Calculated properties

M11-L run on rhombohedral K₄CdAs₂ (space group R3̄m, no. 166) finished: calculated band gap = 0.80 eV
MACE-MPA-0 (machine-learned potential) run on monoclinic TiW₃ (space group P2/m, no. 10) finished: formation energy = -0.08 eV/atom
DSH run on Zn3SeTeS (space group Cc) finished: calculated band gap = 2.62 eV
HSE run on tetragonal In₂Ga₂BAs₅ (space group I4̄m2, no. 119) finished: formation energy = -0.16 eV/atom
optB88-vdW run on TiGeSi2O8 (space group Immm), -0.8% biaxial strain in the (001) plane finished: cell volume per atom = 9.0 Å³ per atom
r²SCAN run on LiScSTe (space group P3m1) finished: formation energy = -1.66 eV/atom
HSE run on orthorhombic Mg₃MoP₄ (space group Pmn2₁, no. 31), ε_[100] = -1%, uniaxial finished: unit cell dimension a = 8.054 Å, unit cell dimension b = 7.095 Å, cell length c = 6.588 Å, mass density = 2.583 g cm⁻³, mean nearest-neighbour distance = 2.371 Å, shortest Mg–X distance (X in the first shell) = 2.536 Å
SevenNet-0+D3(BJ) (machine-learned potential) run on triclinic Cs₂H₂TeSe (space group P1, no. 1) finished: cell volume per atom = 34.5 Å³ per atom